surface of dried amorphous SiO2, with exposed Si atoms under strain and 1.4 free OH per square nanometre, C atom (bonded to H and 2 O) of intact adsorbed HCOOH, coverage 0.69 per nm² by r²SCAN+rVV10 (remark: one small patch, and a learned potential made the glass; the surface is metastable, as it has a lower form; at best metastable, as a reacted form is lower) => internuclear distance of the carbon-hydrogen bond 1.09 angstrom, min. C-O bond distance 1.24 angstrom, longest C–O bond length 1.30 angstrom, vertical distance above the highest heavy atom of the adsorbate-free surface 0.7 angstrom
O(2×2)/Ru(0001) surface with hcp-site O at 1/4 ML coverage, C atom (bonded to H and 2 N) of intact adsorbed imidazole, coverage 0.99 per nm² by r²SCAN+rVV10 => internuclear distance of the carbon-hydrogen bond 1.08 angstrom, min. C-N bond distance 1.33 angstrom, longest C–N bond length 1.34 angstrom, vertical distance above the highest heavy atom of the adsorbate-free surface 1.7 angstrom